DFT results

- monoclinic Ni7Sn8 [P2/m], point defect V_Ni (q = 0) (site 1 of 5), 30-atom cell: LDA density of states within about 0.4 eV of the Fermi level 0.454 states/eV per atom
- rhombohedral Ni2AgSn4 [R-3m], point defect Pt_Ni, 1 in 8: AM05 density of states within about 0.4 eV of the Fermi level 0.369 states/eV per atom
- CaMg2Ti2O7 [Imm2], neutral Ti interstitial, 24-atom cell: HLE16 net spin moment of the cell 4 μB, largest spin moment on one atom 1.248 μB
- monoclinic Sr3SiCl2 [C2/m], point defect Se_Cl, 1 in 10: WC (remark: doubtful: it includes the strain energy of another functional's geometry) substitution energy -0.03 eV